We ran r2SCAN+rVV10 on MoN2F4 (P-1) (+0.8% uniaxial strain along [100]) and found that its largest spin moment on one atom is 1.198 μB, its energy relative to the unstrained cell is 0.440 meV/atom and its uniaxial stress, positive in tension is 1.087 GPa.

We ran BLYP on AgZnVSO3 (P1) (remark: doubtful: it includes the strain energy of another functional's geometry) and found that its formation energy is -1.5 eV/atom.